Simulation summary

Cl2SSr2 in R-3m by PET-OMAD-S+D3(BJ) (machine-learned potential) => bulk modulus B0 28 GPa
Sc6YInO12 in R-3 by HSEsol (remark: without LO-TO splitting) => maximum zone-center phonon frequency (no LO-TO splitting) 682 cm^-1
Ga3PSb2 in Pmm2 by r2SCAN (remark: without LO-TO splitting) => maximum zone-center phonon frequency (no LO-TO splitting) 343 cm^-1
AlAs6B2GaIn2 in P1 by LDA (remark: doubtful) => electron effective mass 0.31 m_0
BiBrCa4Te2 in I4/mmm, at 2 GPa by PBEsol0 => calculated E_gap 2.13 eV
F4H2KRb in I422, at 4 GPa by PBEsol => calculated E_gap 7.36 eV
N4NbTiZr2 in Pmm2 by HSE06 (remark: doubtful: it includes the strain energy of another functional's geometry) => formation energy from the elements -1.61 eV atom⁻¹
Ag2GaSrZn in Imm2 by BEEF-vdW => DOS within ~0.2 eV of EF 0.487 states/eV per atom
AuInSn in F-43m by PBEsol => calculated E_gap 0.00 eV
Hf2O8SiSn in Cmmm, on the lattice of SnGe2SiO8 by HISS+SOC => calculated E_gap 5.13 eV
Pt3Cu2Ga in P2/m by HSEsol => average volume per atom 13.5 Å3/atom
Ta2WTi2 in I4mm by r2SCAN+SOC => DOS within ~0.2 eV of EF 1.614 states/eV per atom
cubic zinc(II) selenide by LDA => optical birefringence (extraordinary minus ordinary) 0.000
B2NP in I-42d by r2SCAN => hole conductivity effective mass (directional harmonic mean) 0.823 m_0
CdSSe5Zn5 in Cm by r2SCAN => transverse wave speed cT in a polycrystalline solid 2.263 km s⁻¹, Debye temperature from elastic constants 264.7 K
GaLiSSe in I212121, -1.5% biaxial strain in the (001) plane by GW (G0W0 from HSE06) => calculated E_gap 4.52 eV